First-principles data

We ran r2SCAN meta-GGA on P-4m2 InAlP2 doped with 1.4×10²¹ cm⁻³ C (12.5% of the In sites) (ordered alloy, periodic array of neutral dopants, at the undoped r2SCAN lattice, site symmetry m, no spin-orbit coupling) (remark: not checked against measurements; another form is close in energy, and other methods may prefer it) and found that its shift of the valence band edge on doping (aligned at the host's cores) is 0.123 eV, its spectral weight kept by the valence band edge is 63 %, its share of the valence band edge on C is 4.1 %, its spin splitting of the valence band edge (minority minus majority) is -0.041 eV, its shift of the conduction band edge on doping (aligned at the host's cores) is 0.077 eV and its spectral weight kept by the conduction band edge is 59 %.
We ran LAK on r2SCAN geometries on Te-substituted Si3Ge (P-4m2, 0.521% of Si atoms replaced, dopant density 1.9×10²⁰ cm⁻³) (ordered alloy, periodic array of neutral dopants, site beside 2 Si and 2 Ge, at the undoped r2SCAN lattice, site symmetry mm2, no spin-orbit coupling) (remark: not checked against measurements; another form is close in energy, and other methods may prefer it) and found that its shift of the valence band edge on doping (aligned at the host's cores) is -0.016 eV, its spectral weight kept by the valence band edge is 98 %, its share of the valence band edge on Te is 0.4 %, its spin splitting of the valence band edge (minority minus majority) is 0.001 eV, its shift of the conduction band edge on doping (aligned at the host's cores) is -0.041 eV and its spectral weight kept by the conduction band edge is 98 %.
We ran TASK on r2SCAN+rVV10 geometries on 2H-MoS2 (space group P63/mmc) with Tc replacing 4.17% of the Mo atoms (7.7×10²⁰ cm⁻³) (bulk layered crystal, periodic array of neutral dopants, at the undoped r2SCAN+rVV10 lattice, site symmetry mm2, no spin-orbit coupling) (remark: not checked against measurements; another form is close in energy, and other methods may prefer it) and found that its shift of the valence band edge on doping (aligned at the host's cores) is -0.029 eV, its spectral weight kept by the valence band edge is 97 %, its share of the valence band edge on Tc is 3.8 %, its spin splitting of the valence band edge (minority minus majority) is 0.043 eV, its shift of the conduction band edge on doping (aligned at the host's cores) is 0.008 eV and its spectral weight kept by the conduction band edge is 74 %.
When ZnTe (space group F-43m) doped with 2.8×10²⁰ cm⁻³ Al occupying 1.56% of the Zn sublattice (periodic array of neutral dopants, at the undoped r2SCAN+rVV10 lattice, no spin-orbit coupling) is calculated with LAK on r2SCAN geometries (remark: not checked against measurements), the shift of the valence band edge on doping (aligned at the host's cores) is -0.023 eV, the spectral weight kept by the valence band edge is 98 %, the share of the valence band edge on Al is 0.1 %, the shift of the conduction band edge on doping (aligned at the host's cores) is -0.051 eV, the spectral weight kept by the conduction band edge is 91 % and the share of the conduction band edge on Al is 3.6 %.
We ran TASK on r2SCAN geometries on BAs (space group F-43m) doped with 5.7×10²⁰ cm⁻³ Se occupying 1.56% of the As sublattice (periodic array of neutral dopants, at the undoped r2SCAN lattice, no spin-orbit coupling) (remark: not checked against measurements) and found that its shift of the valence band edge on doping (aligned at the host's cores) is -0.040 eV, its spectral weight kept by the valence band edge is 99 %, its share of the valence band edge on Se is 0.6 %, its shift of the conduction band edge on doping (aligned at the host's cores) is -0.067 eV, its spectral weight kept by the conduction band edge is 97 % and its share of the conduction band edge on Se is 3.1 %.
When diamond (Fd-3m) with 0.781% of the C atoms replaced by B (1.4×10²¹ cm⁻³) (periodic array of neutral dopants, at the undoped r2SCAN lattice, no spin-orbit coupling) is calculated with r2SCAN meta-GGA (remark: not checked against measurements), the shift of the valence band edge on doping (aligned at the host's cores) is 0.168 eV, the spectral weight kept by the valence band edge is 94 %, the share of the valence band edge on B is 3.1 %, the shift of the conduction band edge on doping (aligned at the host's cores) is 0.063 eV, the spectral weight kept by the conduction band edge is 99 % and the share of the conduction band edge on B is 0.4 %.
We ran r2SCAN on r2SCAN+rVV10 geometries on heavily Br-doped γ-InSe (R3m), [Br] = 5.3×10²⁰ cm⁻³ (3.12% of Se sites) (bulk layered crystal, periodic array of neutral dopants, site beside 3 In (in its layer's upper half, along z), at the undoped r2SCAN+rVV10 lattice, site symmetry 3m, no spin-orbit coupling) (remark: not checked against measurements; another form is close in energy, and other methods may prefer it) and found that its shift of the valence band edge on doping (aligned at the host's cores) is -0.052 eV, its spectral weight kept by the valence band edge is 98 %, its share of the valence band edge on Br is 0.7 %, its shift of the conduction band edge on doping (aligned at the host's cores) is -0.065 eV, its spectral weight kept by the conduction band edge is 99 % and its share of the conduction band edge on Br is 1.1 %.
We ran r2SCAN meta-GGA on AlAs (space group F-43m) doped with O to 1.4×10²¹ cm⁻³ (6.25% substitution of As) (periodic array of neutral dopants, at the undoped r2SCAN lattice, site symmetry 3m, no spin-orbit coupling) (remark: not checked against measurements) and found that its shift of the valence band edge on doping (aligned at the host's cores) is -0.055 eV, its spectral weight kept by the valence band edge is 79 %, its share of the valence band edge on O is 1.1 %, its spin splitting of the valence band edge (minority minus majority) is 0.025 eV, its shift of the conduction band edge on doping (aligned at the host's cores) is 0.096 eV and its spectral weight kept by the conduction band edge is 85 %.
We ran LAK on r2SCAN geometries on Sb-substituted R3m InGaZnO4 (Zn-site fraction 4%, dopant density 4.9×10²⁰ cm⁻³) (crystal with Ga and Zn in separate layers, periodic array of neutral dopants, at the undoped r2SCAN lattice, site symmetry m, no spin-orbit coupling) (remark: not checked against measurements) and found that its shift of the valence band edge on doping (aligned at the host's cores) is -0.032 eV, its spectral weight kept by the valence band edge is 90 %, its share of the valence band edge on Sb is 0.0 %, its shift of the conduction band edge on doping (aligned at the host's cores) is 0.242 eV, its spectral weight kept by the conduction band edge is 73 % and its share of the conduction band edge on Sb is 8.7 %.
When AlP (space group F-43m) doped with 3.8×10²⁰ cm⁻³ Ge occupying 1.56% of the Al sublattice (periodic array of neutral dopants, at the undoped r2SCAN lattice, no spin-orbit coupling) is calculated with r2SCAN meta-GGA (remark: not checked against measurements; its carriers are neither clearly free nor bound), the shift of the valence band edge on doping (aligned at the host's cores) is -0.012 eV, the spectral weight kept by the valence band edge is 99 %, the share of the valence band edge on Ge is 0.2 %, the shift of the conduction band edge on doping (aligned at the host's cores) is -0.021 eV, the spectral weight kept by the conduction band edge is 99 % and the share of the conduction band edge on Ge is 2.2 %.
We ran LAK on r2SCAN geometries on a 3C-SiC crystal (F-43m) with 3.0×10²¹ beryllium atoms per cubic centimeter incorporated on 6.25% of its silicon sites (periodic array of neutral dopants, at the undoped r2SCAN lattice, site symmetry -43m, no spin-orbit coupling) (remark: not checked against measurements; another form is close in energy, and other methods may prefer it) and found that its shift of the valence band edge on doping (aligned at the host's cores) is 0.354 eV, its spectral weight kept by the valence band edge is 82 %, its share of the valence band edge on Be is 4.7 %, its spin splitting of the valence band edge (minority minus majority) is 0.076 eV, its shift of the conduction band edge on doping (aligned at the host's cores) is 0.311 eV and its spectral weight kept by the conduction band edge is 99 %.
We ran LAK on r2SCAN geometries on InP (space group F-43m) doped with 3.1×10²⁰ cm⁻³ As occupying 1.56% of the P sublattice (periodic array of neutral dopants, at the undoped r2SCAN+rVV10 lattice, no spin-orbit coupling) (remark: not checked against measurements) and found that its shift of the valence band edge on doping (aligned at the host's cores) is 0.010 eV, its spectral weight kept by the valence band edge is 100 %, its share of the valence band edge on As is 1.8 %, its shift of the conduction band edge on doping (aligned at the host's cores) is 0.001 eV, its spectral weight kept by the conduction band edge is 100 % and its share of the conduction band edge on As is 0.7 %.
We ran TASK on r2SCAN+rVV10 geometries on F-doped 2H-MoSe2 (P63/mmc, 6.25% of Se sites substituted, 2.0×10²¹ cm⁻³) (bulk layered crystal, periodic array of neutral dopants, at the undoped r2SCAN+rVV10 lattice, site symmetry m, no spin-orbit coupling) (remark: not checked against measurements; another form is close in energy, and other methods may prefer it) and found that its shift of the valence band edge on doping (aligned at the host's cores) is -0.036 eV, its spectral weight kept by the valence band edge is 94 %, its share of the valence band edge on F is 0.6 %, its spin splitting of the valence band edge (minority minus majority) is 0.068 eV, its shift of the conduction band edge on doping (aligned at the host's cores) is 0.039 eV and its spectral weight kept by the conduction band edge is 69 %.
When a 3C-SiC crystal (F-43m) with 1.5×10²¹ thallium atoms per cubic centimeter incorporated on 3.12% of its carbon sites (periodic array of neutral dopants, at the undoped r2SCAN lattice, no spin-orbit coupling) is calculated with TASK on r2SCAN geometries (remark: not checked against measurements), the shift of the valence band edge on doping (aligned at the host's cores) is -0.286 eV, the spectral weight kept by the valence band edge is 80 %, the share of the valence band edge on Tl is 1.7 % and the spin splitting of the valence band edge (minority minus majority) is 0.030 eV.
We ran HSE06 on r2SCAN geometries on wurtzite CdSe (P63mc) with Cl on 6.25% of the Se sites (1.1×10²¹ cm⁻³) (periodic array of neutral dopants, at the undoped r2SCAN+rVV10 lattice, no spin-orbit coupling) (remark: not checked against measurements) and found that its shift of the valence band edge on doping (aligned at the host's cores) is -0.062 eV, its spectral weight kept by the valence band edge is 87 %, its share of the valence band edge on Cl is 0.3 %, its shift of the conduction band edge on doping (aligned at the host's cores) is -0.235 eV, its spectral weight kept by the conduction band edge is 98 % and its share of the conduction band edge on Cl is 2.3 %.
When GaAs (space group F-43m) doped with 3.4×10²⁰ cm⁻³ Al occupying 1.56% of the Ga sublattice (periodic array of neutral dopants, at the undoped r2SCAN lattice, no spin-orbit coupling) is calculated with TASK on r2SCAN geometries (remark: not checked against measurements), the shift of the valence band edge on doping (aligned at the host's cores) is -0.009 eV, the spectral weight kept by the valence band edge is 100 %, the share of the valence band edge on Al is 0.2 %, the shift of the conduction band edge on doping (aligned at the host's cores) is 0.016 eV, the spectral weight kept by the conduction band edge is 99 % and the share of the conduction band edge on Al is 0.2 %.
We ran HSE06 on r2SCAN geometries on BAs (space group F-43m) doped with C to 2.3×10²¹ cm⁻³ (6.25% substitution of As) (periodic array of neutral dopants, at the undoped r2SCAN lattice, no spin-orbit coupling) (remark: not checked against measurements) and found that its shift of the valence band edge on doping (aligned at the host's cores) is 0.208 eV, its spectral weight kept by the valence band edge is 96 %, its share of the valence band edge on C is 3.5 %, its shift of the conduction band edge on doping (aligned at the host's cores) is 0.138 eV, its spectral weight kept by the conduction band edge is 98 % and its share of the conduction band edge on C is 0.5 %.
We ran TASK on r2SCAN geometries on tantalum-doped P6₃mc ZnO with 1.39% substitution on the zinc sublattice (5.9×10²⁰ dopant atoms/cm³) (periodic array of neutral dopants, at the undoped r2SCAN lattice, site symmetry 3m, no spin-orbit coupling) (remark: not checked against measurements; another form is close in energy, and other methods may prefer it) and found that its shift of the valence band edge on doping (aligned at the host's cores) is -0.019 eV, its spectral weight kept by the valence band edge is 89 %, its share of the valence band edge on Ta is 0.0 %, its shift of the conduction band edge on doping (aligned at the host's cores) is 0.359 eV, its spectral weight kept by the conduction band edge is 66 % and its share of the conduction band edge on Ta is 1.1 %.
When InSb (space group F-43m) doped with 4.5×10²⁰ cm⁻³ Sn occupying 3.12% of the Sb sublattice (periodic array of neutral dopants, at the undoped r2SCAN+rVV10 lattice, no spin-orbit coupling) is calculated with r2SCAN meta-GGA (remark: not checked against measurements), the shift of the valence band edge on doping (aligned at the host's cores) is 0.088 eV, the spectral weight kept by the valence band edge is 96 %, the share of the valence band edge on Sn is 4.3 %, the shift of the conduction band edge on doping (aligned at the host's cores) is 0.065 eV, the spectral weight kept by the conduction band edge is 99 % and the share of the conduction band edge on Sn is 1.1 %.
When Zn2SnO4 (P4122) doped with 1.5×10^21 cm^-3 Mo on Zn sites (6.25% substitution) (periodic array of neutral dopants, site beside 6 O, at the undoped r2SCAN lattice, no spin-orbit coupling) is calculated with LAK on r2SCAN geometries (remark: not checked against measurements), the shift of the valence band edge on doping (aligned at the host's cores) is -0.092 eV, the spectral weight kept by the valence band edge is 84 %, the share of the valence band edge on Mo is 0.5 %, the spin splitting of the valence band edge (minority minus majority) is 0.023 eV, the shift of the conduction band edge on doping (aligned at the host's cores) is 0.002 eV and the spectral weight kept by the conduction band edge is 98 %.
We ran TASK on r2SCAN geometries on Al:MgZnO2 (Pmc2₁) at [Al] = 6.6×10²⁰ cm⁻³, i.e. 3.12% of the Zn sites (ordered alloy, periodic array of neutral dopants, at the undoped r2SCAN lattice, no spin-orbit coupling) (remark: not checked against measurements) and found that its shift of the valence band edge on doping (aligned at the host's cores) is -0.001 eV, its spectral weight kept by the valence band edge is 92 %, its share of the valence band edge on Al is 0.0 %, its shift of the conduction band edge on doping (aligned at the host's cores) is -0.058 eV, its spectral weight kept by the conduction band edge is 100 % and its share of the conduction band edge on Al is 0.5 %.
We ran TASK on r2SCAN geometries on In2O3:Bi (Ia-3, [Bi] = 9.5×10²⁰ cm⁻³, 3.12% of In sites) (periodic array of neutral dopants, site beside 6 O, at the undoped r2SCAN lattice, site symmetry -3, no spin-orbit coupling) (remark: not checked against measurements; another form is close in energy, and other methods may prefer it) and found that its shift of the valence band edge on doping (aligned at the host's cores) is -0.025 eV, its spectral weight kept by the valence band edge is 98 % and its share of the valence band edge on Bi is 0.2 %.
When In2O3:I (Ia-3, [I] = 9.5×10²⁰ cm⁻³, 2.08% of O sites) (periodic array of neutral dopants, at the undoped r2SCAN lattice, no spin-orbit coupling) is calculated with LAK on r2SCAN geometries (remark: not checked against measurements), the shift of the valence band edge on doping (aligned at the host's cores) is -0.044 eV, the spectral weight kept by the valence band edge is 91 %, the share of the valence band edge on I is 1.7 %, the shift of the conduction band edge on doping (aligned at the host's cores) is 0.038 eV, the spectral weight kept by the conduction band edge is 95 % and the share of the conduction band edge on I is 1.3 %.
When 2H-MoS2 (space group P63/mmc) with P replacing 1.56% of the S atoms (5.8×10²⁰ cm⁻³) (bulk layered crystal, periodic array of neutral dopants, at the undoped r2SCAN+rVV10 lattice, no spin-orbit coupling) is calculated with TASK on r2SCAN+rVV10 geometries (remark: not checked against measurements), the shift of the valence band edge on doping (aligned at the host's cores) is 0.077 eV, the spectral weight kept by the valence band edge is 95 %, the share of the valence band edge on P is 2.6 %, the shift of the conduction band edge on doping (aligned at the host's cores) is 0.015 eV, the spectral weight kept by the conduction band edge is 97 % and the share of the conduction band edge on P is 0.2 %.